First-principles data

formula & symmetry & case & method & remark & A_iso(¹H) [MHz] & T(¹H) (A∥ = A_iso + 2T) [MHz] & integrated spin magnetization in the atom's Voronoi volume [electrons] \\
\hline
o-hafnia & #29 & Y atom occupying a Hf lattice site neighboring interstitial H, charge +1, spin 1/2, about C1 symmetry, nucleus: H with 1 O at 0.97 Å, 2 Hf at 2.42 Å and 1 Y at 2.75 Å, part of the defect, 2.98 Å from the atom with the most spin & hybrid DFT (HSE06) & the electron may be partly the host's own & -0.07 & 2.34 & -0.002 \\